DFT results

RPBE//r2SCAN+rVV10 run on α-cristobalite SiO2(101) with 4.9 single silanols per nm², reaction O-BEt2* + O3 → O-BEt(OOOEt)* (oxidant's insertion; following O-H* + BEt3 → O-BEt2* + C2H6; the grafted B is bonded to one O of the surface), 1.63 nm² cell (remark: not checked against measurements) finished: reaction energy from separated reactants to product = -2.76 eV
rev-vdW-DF2 run on the reaction Rh(cyclo[CCH2CH2CHCHCH2CH2CH])(Cp)* → Rh(Cp)* + cyclo[CCH2CH2CHCHCH2CH2CH]* on Rh(100) (remark: this method puts whole depositions too far uphill; an adsorbate's ring lies on the surface, and has nearly left its metal) finished: reaction energy relative to isolated adsorbed species, without coadsorbate interactions = -0.03 eV